DFT results

reconstructed clean monoclinic HfO₂(001) after O → 2 F replacement at a density of 2.8 per nm², recoil ejection of Hf from the surface, kick along the outward normal to the Hf atom, which has 4 Hf-O and 2 Hf-F bonds to the surface and lies 1.21 Å below the highest atom, 1.06 nm² cell at 0 K, one trajectory after a recoil of 17.24 eV, the departing fragment being the kicked atoms with any ligands that hung on them, less any that have broken away / r2SCAN molecular dynamics / E⊥ of the departing fragment at 13.74 fs: 14.63 eV / E⊥ of the departing fragment at 25.52 fs: 11.81 eV / E⊥ of the departing fragment at 41.54 fs: 8.58 eV / E⊥ of the departing fragment at 58.96 fs: 6.00 eV / E⊥ of the departing fragment at 79.94 fs: 3.45 eV / E⊥ of the departing fragment at 109.33 fs: 2.76 eV